First-principles data

SrZrO₃ perovskite with 2 In on Zr sites and 1 oxygen vacancy per 8 f.u., lowest-energy configuration found, zero stress, space group Pm by r2SCAN+rVV10 (remark: not checked against measurements) → mean Sr–X distance (X = bonded atom) 2.656 angstrom, shortest bond distance involving strontium 2.426 angstrom, ECN of Sr 7.3, maximum atomic displacement of Sr relative to its ideal position 0.25 angstrom, mean Zr–X distance (X = bonded atom) 2.097 angstrom, shortest bond distance involving zirconium 2.082 angstrom
tetragonal P42/nmc HfO₂ with Sr substituting 6.25% of the cation sites and charge-compensating vacancies on 3.12% of the O sites, in-plane lattice fixed to the polar phase's (111) plane at +2% biaxial strain, most stable orientation of this phase, one Hf₃₀Sr₂O₆₂ special quasirandom structure by r2SCAN+rVV10 (remark: the tetragonal cell is distorted, and is tetragonal only on average) → average length of bonds to Sr 2.481 angstrom